Calculated properties

Within r2SCAN, orthorhombic ScMg2Al [Pmmm] is found to have a mean atoms-in-molecules (AIM) charge on Sc of 1.19 e, a mean atoms-in-molecules (AIM) charge on Mg of 0.75 e and a mean atoms-in-molecules (AIM) charge on Al of -2.69 e.